When the etch step (*Si)2(*SiH)SiF + HF(g) → (*Si)(*SiH)SiF2 + *SiH (HF breaking the Si-Si back bond; doped with P; P in place of a subsurface Si, two bonds from the site) on Si(100)-(2×1), with one H on each dimer atom (1.18 nm² cell) is calculated with r2SCAN+rVV10 (remark: not checked against measurements; a state is metallic, and so sensitive to the k-mesh), the initial-state adsorption energy E_ad (negative for binding) is -0.41 eV and the energy of reaction from isolated reactants to product at the most favorable site sampled is -0.88 eV.

We ran RPBE ΔSCF on r2SCAN+rVV10 geometries on a surface Ir atom (bonded to 9 Ir, and to F of the adsorbate; level with the adsorbate-free surface's top heavy atom; one of 2 alike) beside intact adsorbed TaF5 on bare Ir(111) (coverage 0.98 per nm²) (remark: its lab check passed, but had no case like this) and found that its E_B(Ir 4f7/2) (E_F = 0, calibrated to one experimental line) is 60.60 eV and its XPS chemical shift of Ir 4f7/2 from the substrate component is -0.20 eV.

When Ti migration by the vacancy mechanism in MoP in P-6m2 (on Mo's site, paired with a vacancy of Mo) is calculated with PBEsol on r2SCAN geometries (remark: the same calculation in r2SCAN missed its lab check; a structure wasn't relaxed in its final electronic state; a saddle isn't fully relaxed), the activation energy for diffusion with a frozen-in vacancy concentration is 4.14 eV.

We ran DFT (PBEsol) on randomly placed Pd atoms on Ru sites in Ru in P63/mmc (3.1 per 100 lattice sites) and found that its electronic density of states at the Fermi energy, N(E_F) is 0.88 states/(eV atom).

When a Sn-for-La substitution (Sn_La) in cubic La2O3 (on the 8a site with 6 O neighbours at a mean 2.45 Å) is calculated with G0W0@r2SCAN + r2SCAN relaxation energies (remark: r2SCAN misplaces the host's 4f levels; the host's gap may be too narrow; not converged with the cell's size; not checked against measurements), the (-1/+1) defect level above the top of the valence band is 3.47 eV and the (-3/-1) defect level above the top of the valence band is 4.87 eV.

We ran r2SCAN meta-GGA on a S-for-O substitution next to a Ga vacancy (S_O–V_Ga) in beta-Ga2O3 in C2/m, monoclinic (on the Ga site with 4 O neighbours at a mean 1.84 Å and the O site with 3 Ga neighbours at a mean 1.87 Å, net spin 1 μB at charge +2 and 0 μB at charge +1, in a metastable form at charge +1) (remark: it has rearranged away from the named sites; one charge is never the lowest (negative U); the same atoms are lower as another defect; such values missed their lab check) and found that its Franck–Condon relaxation energy in charge state +2 after a vertical transition from charge state +1 is 1.43 eV, its Huang–Rhys factor on the q = +2 potential energy surface, starting from the q = +1 structure is 54, its ħω_eff, charge state q = +2, along the +2/+1 configuration coordinate is 23 meV and its ħω_eff, charge state q = +1, along the +2/+1 configuration coordinate is 27 meV.

When a Ga atom (with a share of the trapped electrons; neighbours O at 1.87, 1.97 and 2.01 Å; nearest metal Zn at 2.47 Å; 4.79 Å from the defect) at interstitial H (charge -1; as a hydroxyl; nearest metals Ga at 2.3 Å, Zn at 2.6 Å, In at 2.7 Å, Ga at 2.8 Å and In at 2.8 Å) in non-crystalline In–Ga–Zn oxide with [In]:[Ga]:[Zn] = 3:1:2 is calculated with r2SCAN meta-GGA (remark: not checked against measurements; a learned potential made the glass; it may ionize in a larger cell; metals trap two of the electrons, and in HSE06 such forms are almost never as stable as charge +1; without the cell's charged background, about 0.2 eV higher per unit of positive charge; with the core hole its sign may differ), the initial-state Ga 1s core-level shift (CLS) from the mean Ga binding energy in the defect-free film is -0.35 eV and the Ga 1s BE shift (initial state only, same atom, defective minus pristine) is -0.42 eV.

When a Sb-vacancy complex (Sb_Ge–V_Ge) in diamond-cubic Ge in Fd-3m, cubic (at the measured lattice, charge -2, spin 1/2, about Cs symmetry) is calculated with PBEsol on HSE06 geometries (remark: probably depends on the cell's size), the total germanium spin population is 0.99 electrons and the total antimony spin population is 0.01 electrons.